Computed values

When the reaction RuO4 → RuO3* + O* at a full inhibitor layer of butanoic acid (bound by nPrCOOH → C4H7O2* + ½ H2; 6.3 per nm²) on bare ruthenium(0001) (A = 1.57 nm² per cell) is calculated with r²SCAN+rVV10 (remark: not checked against measurements; from a constrained structure, not a true saddle; the inhibitors move aside, over an unknown barrier; the top may be a constrained point on the way into the layer), the transition-state energy relative to the separated reactants is 1.70 eV and the shift of the transition-state energy by the inhibitor, inhibited less uninhibited surface, each at its best site is 6.97 eV.

When the reaction Ru(EtCp)(NC4H4) → Ru(EtCp)* + NC4H4* (Ru(EtCp)(NC4H4) = (ethylcyclopentadienyl)(pyrrolyl)ruthenium) at a full inhibitor layer of acetic acid (bound by AcOH → C2H3O2* + ½ H2; 5.6 per nm²) on bare TiN(100) surface (A = 1.78 nm² per cell) is calculated with rev-vdW-DF2//r²SCAN+rVV10 (remark: not checked against measurements; a surface atom is drawn up, over an unknown barrier; from a constrained structure, not a true saddle; its electronic state is in doubt; the inhibitors move aside, over an unknown barrier), the transition-state energy relative to the separated reactants is 5.66 eV, the barrier height measured from the adsorbed state is 6.12 eV and the shift of the transition-state energy by the inhibitor, inhibited less uninhibited surface, each at its best site is 5.94 eV.

We ran r²SCAN+rVV10 on the reaction HfCp(NMe2)3 → C11H22HfN3* + H* (by C-H scission; HfCp(NMe2)3 = (cyclopentadienyl)tris(dimethylamido)hafnium) at a full inhibitor layer of 1-octanethiol (bound by OctSH → C8H17S* + ½ H2; 6.1 per nm²), less one molecule per cell, on bare tungsten(110) (A = 1.48 nm² per cell) (remark: not checked against measurements; from a constrained structure, not a true saddle) and found that its transition-state energy relative to the separated reactants is 4.21 eV, its barrier height measured from the adsorbed state is 4.81 eV and its shift of the transition-state energy by the inhibitor, inhibited less uninhibited surface, each at its best site is 7.42 eV.

When the reaction [C4H9S]* + Ru(tmm)(CO)3 → [C4H9S]Ru(tmm)(CO)2* + CO (Ru(tmm)(CO)3 = tricarbonyl(trimethylenemethane)ruthenium) at a full inhibitor layer of butanethiol (bound by BuSH + F* → C4H9S* + HF; 4.2 per nm²), less one molecule per cell, on amorphous HfO$_{2}$ surface with 6.7 F atoms per nm² (A = 1.19 nm² per cell) is calculated with rev-vdW-DF2//r²SCAN+rVV10 (remark: not checked against measurements; an unconfirmed saddle; one patch of a glass that a learned potential made; the slab has a lower form), the transition-state energy relative to the separated reactants is 1.31 eV and the barrier height measured from the adsorbed state is 1.95 eV.

We ran r²SCAN+rVV10 on the reaction HfCp(NMe2)3 → Hf(C5H5)(NMe2)2* + NMe2* (HfCp(NMe2)3 = (cyclopentadienyl)tris(dimethylamido)hafnium) at a full inhibitor layer of butyltrihydroxysilane (bound by Si(nBu)(OH)3 → SiC4H11O3* + ½ H2; 5.4 per nm²), less one molecule per cell, on bare copper(111) (A = 1.48 nm² per cell) (remark: not checked against measurements; a surface atom is drawn up, over an unknown barrier; from a constrained structure, not a true saddle; the inhibitors move aside, over an unknown barrier; the reference layer relaxed to a lower form) and found that its transition-state energy relative to the separated reactants is 3.84 eV, its barrier height measured from the adsorbed state is 4.43 eV and its shift of the transition-state energy by the inhibitor, inhibited less uninhibited surface, each at its best site is 4.61 eV.

We ran ωB97M-V//r²SCAN+rVV10 on the reaction O-H* + HfCl4 → O-HfCl3* + HCl at a full inhibitor layer of (dimethylamino)trimethylsilane (bound by SiMe3(NMe2) + H* → SiC3H9* + C2H7N; 2.5 per nm²) on α-cristobalite SiO$_{2}$(101) slab terminated by single silanols at a coverage of 4.9 nm⁻² (A = 1.63 nm² per cell) (remark: not checked against measurements; from a constrained structure, not a true saddle; the true top may be higher) and found that its transition-state energy relative to the separated reactants is 0.15 eV and its shift of the transition-state energy by the inhibitor, inhibited less uninhibited surface, each at its best site is 0.87 eV.